First-principles data

r2SCAN meta-GGA predicts that an O atom (bonded to 3 Ga and 1 Zn; to 3 Ga without the defect; 2.72 Å from the defect) at an O vacancy (charge +2; the missing O was bonded to 1 In, 1 Ga and 1 Zn; nearest metals Zn at 2.3 Å, In at 2.4 Å, Ga at 2.6 Å, In at 3.0 Å and In at 3.2 Å) in amorphous mixed oxide of indium, gallium and zinc in the atomic proportions 2:3:1 (remark: such values missed their lab check; a learned potential made the glass; includes a lasting rearrangement of the glass; the sign means little, as η is near 1) has a nuclear quadrupole coupling constant C_Q of ¹⁷O of 1.88 MHz and a quadrupolar asymmetry parameter η$_Q$ of 0.93.